Computed values

## tetragonal WMo8 in I4/mmm, neutral antisite W on the Mo sublattice (W_Mo) (next to 8 Mo), 27-site supercell, μ_W at the W-rich limit
optB88-vdW results
remark: doubtful: it includes the strain energy of another functional's geometry
defect formation enthalpy ΔHf: -0.01 eV

## In2GaBP4 in Pm, neutral Ga-on-In antisite (site 1 of 2), 32-atom cell, from the pure elements
HSE06 results
remark: doubtful: it includes the strain energy of another functional's geometry
defect formation enthalpy ΔHf: -0.60 eV

## Ca2Au2AsSb in P3m1, neutral Sb vacancy, 24-atom cell, from the pure elements
r²SCAN results
remark: doubtful
defect formation enthalpy ΔHf: 1.16 eV

## hexagonal UCr6P4 in P-6m2, neutral antisite Cr on the P sublattice (Cr_P) (9-fold site), 33-atom supercell, referenced to the pure elements
r2SCAN+rVV10 results
defect formation enthalpy ΔHf: 3.08 eV

## tetragonal TaPt12Al3 in P4/mmm, neutral antisite Ta on the Al sublattice (Ta_Al) (site 1 of 2), 32-atom supercell, referenced to the pure elements
r²SCAN results
defect formation enthalpy ΔHf: -0.29 eV

## La3Sb2S in P-3m1, neutral Sb interstitial, 24-atom cell, from the pure elements
PET-OMAD-S (machine-learned potential) results
defect formation enthalpy ΔHf: 1.20 eV

## rhombohedral Ti2Cr2C3N in R-3m, neutral antisite Ti on the Cr sublattice (Ti_Cr), 32-atom supercell, referenced to the pure elements
r2SCAN+rVV10 results
remark: doubtful: the cells may be in different spin or electronic states, so their differences needn't come from the stated change
defect formation enthalpy ΔHf: -2.49 eV

## rhombohedral Y8GaSb3Te4 in R-3m, neutral B interstitial (B_i), 32-atom supercell, referenced to the pure elements
SOGGA results
remark: doubtful: it includes the strain energy of another functional's geometry
defect formation enthalpy ΔHf: 1.73 eV

## monoclinic In5Ga3As8 in Pm, neutral Ga vacancy defect (Vac_Ga) (site 1 of 3), 32-atom supercell, referenced to the pure elements
PET-OMat-S (machine-learned potential) results
defect formation enthalpy ΔHf: 2.89 eV

## tetragonal Ag6InSb in P4/mmm, neutral In self-interstitial (In_i), 32-atom supercell, referenced to the pure elements
r2SCAN+rVV10 results
remark: doubtful: it includes the strain energy of another functional's geometry
defect formation enthalpy ΔHf: 1.85 eV

## Pd9Sn2Bi in P4/mmm, neutral Sn vacancy, 24-atom cell, from the pure elements
PET-OMAD-S (machine-learned potential) results
defect formation enthalpy ΔHf: 3.35 eV

## rhombohedral Ga8PAs4Sb3 in R3m, neutral antisite P on the Sb sublattice (P_Sb) (site 1 of 3), 48-atom supercell, referenced to the pure elements
PBEsol results
defect formation enthalpy ΔHf: -0.70 eV

## triclinic In7P2Sb5 in P1, neutral P vacancy defect (Vac_P) (site 1 of 2), 28-atom supercell, referenced to the pure elements
r²SCAN results
defect formation enthalpy ΔHf: 2.48 eV

## triclinic Pb2STe in P-1, neutral antisite Te on the Pb sublattice (Te_Pb) (next to 2 S and 4 Te), 32-atom supercell, referenced to the pure elements
PBEsol results
defect formation enthalpy ΔHf: 1.45 eV

## monoclinic ZrTiSe4 in C2/m, neutral antisite Ti on the Zr sublattice (Ti_Zr), 36-atom supercell, referenced to the pure elements
HSE06+D3(BJ) results
remark: doubtful: it includes the strain energy of another functional's geometry
defect formation enthalpy ΔHf: 0.94 eV

## monoclinic Ga2Al2AsSb3 in Cm, neutral Sb vacancy defect (Vac_Sb) (site 3 of 6), 48-atom supercell, referenced to the pure elements
optPBE-vdW results
remark: doubtful: it includes the strain energy of another functional's geometry
defect formation enthalpy ΔHf: 2.03 eV